Simulation summary

| crystal | symmetry | system | functional | remark | result |
|---|---|---|---|---|---|
| surface step TaBr_ads → Ta_ads + Br_ads on Al$_3$Ta(110) (Al-terminated) with 2.9 I per nm² preadsorbed | - | surface cell area 1.4 nm² | rev-vdW-DF2 | this method missed its lab check on clean surfaces' barriers; an adsorbed state may be short-lived | E$_{TS}$ − E$_{IS}$, with the adsorbed reactant as initial state 0.38 eV; E$_{TS}$ − E(separately adsorbed products) 0.25 eV |
| Co-Al compound CoAl | Pm$\bar{3}$m | random distribution of interstitial carbon, 2.8 per 100 host sites, ferromagnetic initial configuration, static lattice, directionally averaged, two-current model | PBEsol + Kubo-Greenwood | not checked against measurements; spin mixing could raise it | ρ$_0$ 87.0 uOhm cm; residual resistivity per unit defect concentration 31 μΩ cm per % of sites |